Calculated properties

1. F⁻-assisted Ge–Si bond oxidation by H2O2 in water for the GeH3-SiH3 cluster model of SiGe, microsolvated by 3 additional waters, 1 M etchant with its components preassociated, oxidation via a stepwise route: PBE0-D3(BJ)/SMD//B3LYP-D4 (remark: this method missed its lab check) Gibbs energy ΔG of the post-reactive complex relative to the reactants at infinite separation (25 °C) -379.8 kJ mol⁻¹
2. Si–O bond cleavage in Si(OSiH3)3-OSiH3 (a cluster model of SiO2) by H2F3⁻ in aqueous solution, 1 M etchant, 3 more waters treated explicitly, associative channel: ωB97M-V/SMD//B3LYP-D4 (remark: this method missed its lab check) Gibbs energy ΔG of the post-reactive complex relative to the reactants at infinite separation (25 °C) 33.4 kJ mol⁻¹
3. Ge–O bond cleavage in Ge(OGeH3)(OH)2-OGeH3 (a cluster model of GeO2) by HF2⁻ in aqueous solution, 1 M etchant, 3 more waters treated explicitly, associative channel: PBE0-D3(BJ)/SMD//B3LYP-D4 (remark: this method missed its lab check) Gibbs energy ΔG of the post-reactive complex relative to the reactants at infinite separation (25 °C) 0.3 kJ mol⁻¹
4. aqueous Ge(SiH3)(OH)2-SiH3 + HF reaction (Ge–Si cleavage, SiGe cluster model), 1 M etchant, 6 more waters treated explicitly, associative channel: PBE0-D3(BJ)/SMD//B3LYP-D4 (remark: this method missed its lab check) Gibbs energy ΔG of the post-reactive complex relative to the reactants at infinite separation (25 °C) 3.2 kJ mol⁻¹